Simulation summary

Formula  Space group  Functional  Result
C6H18N2O10Te2V2  P21/c, #14  HSE06 hybrid DFT  computed minimum direct band gap 4.32 eV; computed band-gap energy (incl. SOC) 4.29 eV
CaRbAsO4  Cmcm, #63  r2SCAN meta-GGA  electron effective mass m* 0.47 m0
MgInGe  P-62m  r2SCAN meta-GGA  In 5s PDOS at E_F (states/eV/In atom) 0.19; In 5p PDOS at E_F (states/eV/In atom) 0.29; Ge 4s PDOS at E_F (states/eV/Ge atom) 0.072; Ge 4p PDOS at E_F (states/eV/Ge atom) 0.25
Pt2GeBi3  Pm, #6  r2SCAN+rVV10  elastic constant C46 1.5 GPa
C15H12N6OPbS2  P-1, #2  r2SCAN+rVV10  energy above hull (E_hull) 252 meV/atom; cohesive energy per atom 5.01 eV per atom; mass per unit volume 2.20 g/cm³; formation enthalpy with spin-orbit coupling -0.017 eV per atom
palladium arsenide (Pd4As)  P-421c, #114  r2SCAN meta-GGA  average Bader charge of Pd -0.06 e; average Bader charge of As 0.23 e
Y2SbS  R-3m, #166  r2SCAN+rVV10  elastic constant C11 138 GPa; elastic constant C12 37.7 GPa; elastic constant C13 59.9 GPa; elastic constant C33 126 GPa; elastic constant C44 70.3 GPa; elastic constant C14 22.2 GPa
Mn3O2F6  Pc, #7  r2SCAN+U  average Bader charge of Mn 2.05 e; average Bader charge of O -1.06 e; average Bader charge of F -0.67 e